Computed values

| Crystal | System | Functional | Remark | Result |
|---|---|---|---|---|
| regular Si atom (as a self-trapping site) near the interface of nitrided SiO2 on Si(001) | at a depth of 1.3 Å in amorphous SiO2 from interface 1, with 2 N and 2 O nearest neighbors | HSE06 | one site in one model | net spin magnetic moment in charge state 0 0.00 μB |
| interstitial oxygen near the interface between amorphous Al2O3 and the underlying amorphous In3GaZn2O8 | in a-In3GaZn2O8 3.4 Å from interface 2, nearest neighbours 1 In + 1 O + 1 Zn when q = 0, 1 In + 2 Zn when q = -2 | HSE06 | one site in one model | net spin magnetic moment in charge state -1 1 μB; closest-neighbor bond length of the O atom, to Zn, charge state -1 1.956 Å; net atomic charge on the O atom from IAO population analysis, charge state -1 -0.65 e; maximum on-site spin moment from Hirshfeld partitioning, on O, charge state -1 0.72 μB |
| interstitial H in the near-interface region of a pseudomorphic In0.5Ga0.5As/InP(001) heterostructure | in In0.5Ga0.5As, 3.1 Å from interface 1, +1 charge state attached to 1 As, -1 charge state attached to 1 Ga | HSE06 | one site in one model | net spin magnetic moment in charge state +1 0.00 μB; closest-neighbor bond length of the H atom, to As, charge state +1 1.530 Å; net atomic charge on the H atom from IAO population analysis, charge state +1 -0.04 e |
| single oxygen vacancy co-decorated with H and F near the amorphous HfO2/amorphous SiO2 heterointerface | 1.2 Å into the a-HfO2 from interface 1 | HSE06 | one site in one model | net spin magnetic moment in charge state +1 1 μB; maximum on-site spin moment from Hirshfeld partitioning, on Hf, charge state +1 0.37 μB |
| scandium substituting for aluminum near the interface of amorphous Al2O3 on amorphous InGaZnO4 | within a-Al2O3, 0.5 Å beyond interface 2, first shell of 4 O | HSE06 | one site in one model | net spin magnetic moment in charge state 0 0.00 μB; closest-neighbor bond length of the Sc atom, to O, charge state 0 1.908 Å; net atomic charge on the Sc atom from IAO population analysis, charge state 0 1.37 e |
| a Ga vacancy near the interface of Si3N4 on the polar faces of Al0.25Ga0.75N | 3.2 Å into the Al0.25Ga0.75N from interface 1, the metal face, (0001), of Al0.25Ga0.75N against Si3N4, at a site bonded to 4 N | HSE06 | one site in one model; the defect moves or rebonds away from this site | net spin magnetic moment in charge state +4 1 μB; shortest N···N separation across the vacancy, charge state +4 1.25 Å; maximum on-site spin moment from Hirshfeld partitioning, on N, charge state +4 0.75 μB |
| Ga dangling bond with N_3 back-bonding and an added O, near the Al2SiO5-on-GaN(0001) interface | in the GaN, 0.8 Å away from interface 1 with Al2SiO5, gallium face (0001) | HSE06 | one site in one model; the passivant also bonds to other atoms | net spin magnetic moment in charge state -1 0.00 μB; closest-neighbor bond length of the O atom, to Al, charge state -1 1.845 Å; net atomic charge on the O atom from IAO population analysis, charge state -1 -0.85 e |
| an O vacancy with added S near the interface of amorphous SiO2 on amorphous InGaZnO4 | 5.6 Å into the amorphous SiO2 from interface 1 | HSE06 | one site in one model | net spin magnetic moment in charge state +2 0.00 μB; closest-neighbor bond length of the S atom, to O, charge state +2 1.780 Å; net atomic charge on the S atom from IAO population analysis, charge state +2 0.15 e |
| Si on Ga's site with added H near the interface of Al2O3 on GaN(0001) | in the GaN, 0.9 Å away from interface 1 with Al2O3, gallium face (0001) | HSE06 | one site in one model | net spin magnetic moment in charge state 0 0.00 μB |
| V_Ga close to the coherent Al0.25Ga0.75N/GaN(0001) heterointerface, Al0.25Ga0.75N strained to GaN | Al0.25Ga0.75N side of interface 2, which is the N-polar (000-1) face of GaN, 1.0 Å in, 4 N nearest neighbours | HSE06 | one site in one model; a broken-symmetry spin state | net spin magnetic moment in charge state +1 0.00 μB; shortest N···N separation across the vacancy, charge state +1 3.57 Å; maximum on-site spin moment from Hirshfeld partitioning, on N, charge state +1 -0.75 μB |
| Si dangling bond (backed by three C) with As in place of the Si near the interface of nitrided SiO2 on the polar faces of 4H-SiC | nitrided SiO2/4H-SiC interface 1 (Si face, (0001)), 0.7 Å into the 4H-SiC | HSE06 | one site in one model | net spin magnetic moment in charge state +2 0.00 μB; closest-neighbor bond length of the As atom, to C, charge state +2 1.862 Å; net atomic charge on the As atom from IAO population analysis, charge state +2 1.20 e |
| free-standing monolayer 1H-MoS2 with a hole of one ring (three Mo and three S columns) | in a periodic sheet of 72 atoms | r²SCAN+rVV10 | - | total magnetic moment 0.00 μB; radius of the widest straight channel through the sheet (to the nuclei) 3.45 Å; largest displacement of an atom as the defect relaxes 0.22 Å |
| As_Sn defect in a free-standing 1T-SnSe2 monolayer | - | HSE06 | such sites, shapes and spins missed their lab check | total magnetic moment (spin only) in charge state -1 0.0 μB; nearest-neighbor As–Se distance in charge state -1 2.70 Å; Bader charge of the As atom in charge state -1 0.74 e |
| a Si vacancy near the interface of SiO2 on relaxed Si0.25Ge0.75(001) | 2.4 Å into the Si0.25Ge0.75 from interface 1, at a site bonded to 2 Ge + 2 Si | HSE06 | one site in one model; the defect moves or rebonds away from this site; its rebonding leaves an atom further out short of a bond | net spin magnetic moment in charge state -4 0.00 μB; shortest distance between neighbouring atoms across the vacancy, Si-Ge, charge state -4 2.40 Å |
| Se vacancy plus one Cl atom near the interface of amorphous HfO2 on monolayer WSe2 | located in the single layer of WSe2, 1.6 Å off interface #1 | HSE06+D3(BJ) | one site in one model | net spin magnetic moment in charge state +1 0.00 μB; closest-neighbor bond length of the Cl atom, to W, charge state +1 2.459 Å; net atomic charge on the Cl atom from IAO population analysis, charge state +1 -0.07 e |
| an O vacancy near the interface of amorphous SiO2 on β-Ga2O3(010) | 5.3 Å into the β-Ga2O3 from interface 1, at a site bonded to 3 Ga | HSE06 | one site in one model | net spin magnetic moment in charge state +2 0.00 μB; shortest Ga···Ga separation across the vacancy, charge state +2 3.44 Å |
| an O vacancy near the interface of orthorhombic HfO2(100) on amorphous Al2O3 | 2.1 Å into the orthorhombic HfO2 from interface 2, at a site bonded to 3 Hf | HSE06 | one site in one model | net spin magnetic moment in charge state +1 1 μB; shortest Hf···Hf separation across the vacancy, charge state +1 3.57 Å; maximum on-site spin moment from Hirshfeld partitioning, on Hf, charge state +1 0.40 μB |
| oxygen vacancy near the a-La2O3/a-HfO2 interface | within a-La2O3, 4.9 Å beyond interface 1, first shell of 4 La | HSE06 | one site in one model | net spin magnetic moment in charge state +1 1 μB; shortest La···La separation across the vacancy, charge state +1 3.73 Å; maximum on-site spin moment from Hirshfeld partitioning, on La, charge state +1 0.25 μB |
| interstitial oxygen near the interface between amorphous Al2O3 and the underlying amorphous InGa3Zn2O8 | 4.4 Å into amorphous InGa3Zn2O8 from interface 1, bonded to 1 In + 2 O at charge +2 and to 1 Ga + 1 In + 1 Zn at charge -2 | HSE06 | one site in one model; the defect moves or rebonds away from this site; its depth differs with its charge | net spin magnetic moment in charge state -2 0.00 μB; closest-neighbor bond length of the O atom, to Ga, charge state -2 1.853 Å; net atomic charge on the O atom from IAO population analysis, charge state -2 -0.96 e |
| interstitial H near the interface of Si3N4 on the polar faces of GaN | 1.0 Å into the amorphous Si3N4 from interface 1, the Ga face, (0001), of GaN against Si3N4, bonded to 1 N at charge +1, bonded to 1 Si at charge -1 | HSE06 | one site in one model; the defect moves or rebonds away from this site | net spin magnetic moment in charge state 0 1 μB; nearest-neighbor distance of the H atom, to H, charge state 0 0.774 Å; net atomic charge on the H atom from IAO population analysis, charge state 0 -0.01 e; maximum on-site spin moment from Hirshfeld partitioning, on Ga, charge state 0 0.41 μB |
| V_O near the interfaces of SiO2 on polar-terminated Al0.25Ga0.75N | depth 4.7 Å in a-SiO2 from interface 2 with the N face (000-1) of Al0.25Ga0.75N, site with 2 Si neighbours | HSE06 | one site in one model; its rebonding leaves an atom further out short of a bond | net spin magnetic moment in charge state +2 0.00 μB; shortest Si···Si separation across the vacancy, charge state +2 4.65 Å |
| missing O atom with H added, near the boundary of amorphous ZrO2 on amorphous Al2O3 | 0.1 Å into the a-Al2O3 from interface 1 | HSE06 | one site in one model | net spin magnetic moment in charge state -1 0.00 μB; closest-neighbor bond length of the H atom, to Al, charge state -1 1.861 Å; net atomic charge on the H atom from IAO population analysis, charge state -1 -0.24 e |
| Ge DB (back bonds: 2 Ge, 1 O) + H near the GeO2/Ge(001) interface | distance from interface 1 into the Ge: 0.8 Å | HSE06 | one site in one model | net spin magnetic moment in charge state 0 0.00 μB |
| interstitial H near the interfaces of Hf0.5Zr0.5O2 on an interfacial SiO2 layer on Si(001) | defect 0.7 Å deep in amorphous SiO2 from its interface (no. 1) with the top surface of (001)-oriented Si, bonding to 2 Si at net charge +1 and 1 Si at -1 | HSE06 | one site in one model; its depth differs with its charge | net spin magnetic moment in charge state -1 0.00 μB; closest-neighbor bond length of the H atom, to Si, charge state -1 1.449 Å; net atomic charge on the H atom from IAO population analysis, charge state -1 -0.18 e |